We ran HSE06@PBE on a (0001) film of Y2O3 (about 10 Å thick, with Ga for the outermost Y) and found that its calculated band gap is 5.52 eV.

When a neutral Sb vacancy in tetradymite-type Sb2SeTe2 [R-3m] (under +2% of biaxial strain in the (0001) plane, 35-atom cell, from the pure elements) is calculated with PBE+D3(BJ), the formation energy is 2.02 eV.

When a (0001) film of Au2Ag (about 14 Å thick ({111} on the underlying cubic axes)) is calculated with PBEsol, the work function Φ is 5.09 eV.

We ran WC on an isolated sheet of Hf2SeSTe2 (remark: doubtful: it includes the strain energy of another functional's geometry) and found that its mixing enthalpy ΔH<sub>mix</sub> with respect to HfSeTe and HfSTe in the same 2D structure is -0.786 meV per atom.

When ZrTiN2O [Cc] is calculated with PBE, the mean Zr–neighbor distance (6 nearest neighbors) is 2.203 angstrom.

When the (11-20) 2H-BaMnO<sub>3</sub> surface [P6<sub>3</sub>/mmc, no. 194] (11.5 Å film) is calculated with PBE (remark: not the ground state), the magnetization M is 0.59 μB per atom.

We ran PBEsol on a germanium atom occupying a silicon lattice site (GeSi) (next to 3 Ni and 6 Pd) in PdNiSi [P-62m, no. 189] (16.7% Ge) and found that its D(E) averaged from about 0.4 eV below to about 0.4 eV above E<sub>F</sub> is 0.275 states/eV per atom.

We ran PET-OMat-S (machine-learned potential) on Ni<sub>4</sub>Al<sub>2</sub>BiSb [Pm, no. 6] and found that its mixing enthalpy with respect to Pmn21 Ni<sub>2</sub>AlBi and Pmn21 Ni<sub>2</sub>AlSb is 14.10 meV per atom.

We ran WC on the (10-10) surface of wurtzite HgS [P63mc] (3.6 Å film) and found that its surface energy γ is 0.30 J/m².

We ran HSE06 on AgAuHgSiTe<sub>4</sub> [I-4, no. 82] (remark: doubtful: it includes the strain energy of another functional's geometry) and found that its mixing enthalpy with respect to I-42m Ag<sub>2</sub>HgSiTe<sub>4</sub> and I-42m Au<sub>2</sub>HgSiTe<sub>4</sub> is 1.005 meV per atom.

When a (10-10)-oriented slab of Mg<sub>2</sub>PtSi (about 7 Å thick (on the ordered crystal's own axes)) is calculated with LDA, the D(E) averaged from about 0.2 eV below to about 0.2 eV above E<sub>F</sub> is 0.450 states/eV per atom.

We ran LDA on a neutral missing rhenium atom (VRe) in ReRuB<sub>4</sub> [P-6m2, no. 187] (24-atom cell, from the pure elements) (remark: doubtful: it includes the strain energy of another functional's geometry) and found that its formation energy is 6.49 eV.

We ran MS2 on a silver atom occupying a lithium lattice site (AgLi) in LiTi<sub>2</sub>O<sub>4</sub> [I4<sub>1</sub>/amd, no. 141] (1 in 4) and found that its D(E) averaged from about 0.4 eV below to about 0.4 eV above E<sub>F</sub> is 0.342 states/eV per atom.

We ran PBEsol on a neutral missing zirconium atom (VZr) in Hf<sub>9</sub>Zr [P-6m2, no. 187] (40-atom cell, Zr-rich) and found that its formation energy is 2.15 eV.

When a bromine atom occupying a chlorine lattice site (BrCl) in B1 NaCl (1 in 16) is calculated with r2SCAN, the energy of substitution is 0.44 eV.

We ran r2SCAN on the (010) TiTaW<sub>2</sub> surface [Cmm2, no. 35] (6.8 Å film) and found that its D(E) averaged from about 0.2 eV below to about 0.2 eV above E<sub>F</sub> is 1.169 states/eV per atom.

When Ni<sub>4</sub>MnAl<sub>3</sub> [Im-3m, no. 229] is calculated with WC (remark: not the ground state), the calculated band gap is 0.00 eV.

When the (10-10) CdSn<sub>2</sub>Te<sub>3</sub> surface [P-3m1, no. 164] (11.6 Å film) is calculated with WC, the surface energy γ is 0.46 J/m².

When the (001) marcasite-type NiSb<sub>2</sub> surface (5.8 Å film) is calculated with PBE, the mean NN distance is 2.473 angstrom, the slab thickness d between the centres of the outermost atoms is 3.755 angstrom and the minimum distance between any two atoms is 2.456 angstrom.

We ran HSE06@PBE on vacancy-ordered double perovskite Cs<sub>2</sub>PbCl<sub>6</sub> and found that its calculated direct band gap is 2.564 eV.

We ran r2SCAN on the (11-20) GaAl<sub>2</sub>P<sub>2</sub>As surface [P3m1, no. 156] (7.8 Å film) (remark: doubtful: it includes the strain energy of another functional's geometry) and found that its surface energy γ is 0.90 J/m².

We ran RPBE on an isolated sheet of HfSSe [P3m1, no. 156] (1 layer) and found that its calculated band gap is 0.79 eV.

We ran r2SCAN on the (001) surface of galena (PbS) [Fm-3m] (9.0 Å film) and found that its ionization energy is 4.65 eV. As measured, PbS (Fm-3m) has an ionisation energy of 5 eV (photoemission threshold).

When NaLiSr<sub>2</sub>H<sub>6</sub> [Fm-3m, no. 225] is calculated with SevenNet-l3i5 (machine-learned potential), the volume per atom is 12.4 Å³ per atom.

When an aluminum atom occupying a carbon lattice site (AlC) in Na<sub>2</sub>CO<sub>3</sub> [C2/m, no. 12] (1 in 8) is calculated with PET-OMat-S+D3(BJ) (machine-learned potential), the energy of substitution is 0.57 eV.

We ran WC on Sb substituting for Ti in SnTi2O6 [C2] (1 in 8) and found that its calculated widest DOS gap near the Fermi level E<sub>F</sub> is 2.214 eV and its calculated energy of the lowest unoccupied state relative to the highest occupied state is 0.262 eV.

When an aluminum atom occupying a silicon lattice site (AlSi) (site 1 of 9) in GeSi<sub>9</sub> [Cm, no. 8] (1 in 27) is calculated with GFN1-xTB (tight binding), the calculated widest DOS gap near the Fermi level E<sub>F</sub> is 0.407 eV and the calculated energy of the lowest unoccupied state relative to the highest occupied state is 0.000 eV.

We ran PBE on the (110) MoReS<sub>2</sub>Te<sub>2</sub> surface [Imm2, no. 44] (15.3 Å film) and found that its work function Φ is 4.63 eV.

When the (110) surface of rock-salt TaC [Fm-3m] (14.1 Å film) is calculated with r2SCAN, the surface energy γ is 3.43 J/m². Experimentally, TaC (phase not stated) has a mean surface energy of 1.29 J/m² (1373 K).

When the (110) face-centered cubic Ni surface (3.7 Å film) is calculated with EAM (force field), the surface energy γ is 2.01 J/m². As measured, Ni (Fm-3m) has a mean surface energy of 1.94 J/m² (at melting point, in vacuum, zero creep).

When Si substituting for As in InAlPAs [P3m1] (1 in 9) is calculated with PBE, the a-axis lattice constant is 4.090 angstrom, the length of lattice vector c is 6.844 angstrom, the average nearest-neighbor distance at the 4-coordinate dopant site is 2.513 angstrom and the relative change in mean atomic volume is -0.344 %.

When an isolated sheet of Bi2Te3-type In<sub>2</sub>Te<sub>3</sub> (3 layers) is calculated with revPBE+D3(BJ), the D(E) averaged from about 0.2 eV below to about 0.2 eV above E<sub>F</sub> is 0.304 states/eV per atom.